| compound | symmetry | case | method | remark | result | measured |
|---|---|---|---|---|---|---|
| Ta4Co3IrGe4 | Pm | - | PET-OMat-S (machine-learned potential) | - | formation energy -0.4 eV/atom | - |
| ScZn2 | P6/mmm | neutral antisite zinc on the scandium sublattice, 36-atom supercell | HSE06 hybrid DFT | - | density of states within about 0.4 eV of the Fermi level 0.439 states/eV per atom | - |
| In3Al2AsSb4 | C2 | neutral In vacancy (next to 4 Sb), 30-atom cell, from the pure elements | r²SCAN+D3(BJ)-ATM+SOC | doubtful: it includes the strain energy of another functional's geometry | formation energy 3.1 eV | - |
| Mg2HgZn5S8 | P3m1 | P substituting for S (site 3 of 8), 1 in 24 | r²SCAN+D3(BJ) | doubtful | net spin moment of the cell 0.214 μB; largest spin moment on one atom 0.060 μB | - |
| Hf2CuSi4 | Cmcm | (001) surface, 5.5 Å film | HSE06 hybrid DFT | - | work function 4.4 eV | - |
| NbNi4 | Imma | (001) surface, 6.1 Å film | r2SCAN meta-GGA | - | surface energy 2.5 J/m2 | - |
| Ga5Al3AsSb7 | Pmm2 | neutral Ga vacancy (site 2 of 3), 32-atom cell | DFT-LDA | - | computed gap between filled and empty levels 0.000 eV | - |
| Y2RhZn6 | P-3m1 | (11-20) surface, 5.6 Å film | r2SCAN meta-GGA | - | work function 4.1 eV | - |
| Mo3VS6Se2 | P-6m2 | antimony-on-sulfur substitution (site 2 of 3), site fraction 1/18 | HSE06 hybrid DFT | - | density of states within about 0.4 eV of the Fermi level 0.130 states/eV per atom; spin polarisation near the Fermi level -22.97 %; net spin moment of the cell 3.746 μB; largest spin moment on one atom 1.272 μB | - |
| CsMgH3 | R-3m | Na substituting for Mg (site 1 of 2), 16.7% Na | mBJ | - | net spin moment of the cell 1 μB; largest spin moment on one atom 0.078 μB | - |
| SiO2 (silica) | P6_322 | - | TASK | - | computed widest gap near the Fermi level 8.599 eV; computed gap between filled and empty levels 8.599 eV | SiO2 (phase not stated): band gap = 9.0 eV (indirect) |
| Tl3In2I5 | C2/m | (110) surface, 9.2 Å film | DFT-LDA | - | ionization energy 5.4 eV | - |
| InAuNiSn | C2/m | - | r2SCAN meta-GGA | - | shortest distance between two atoms 2.605 Å | - |
| MnGe4Se5 | I4 | (100) surface, film thickness 8.7 Å | optPBE-vdW | - | largest spin moment on one atom 4.189 μB | - |
| Zr4NbGa3 | I4/mcm | - | r2SCAN meta-GGA | - | elastic constant C33 189.8 GPa; elastic constant C44 32.31 GPa; Poisson's ratio (Hill average) 0.316; longitudinal speed of sound in a polycrystal 5.192 km/s; transverse speed of sound in a polycrystal 2.693 km/s; elastic Debye temperature 334.9 K | - |
| Sr2MgAu3Al4 | P-4m2 | neutral gold vacancy (4-fold site), 30 atoms per supercell, pure elements as reference | HSE06 hybrid DFT | doubtful: it includes the strain energy of another functional's geometry | formation energy 2.4 eV | - |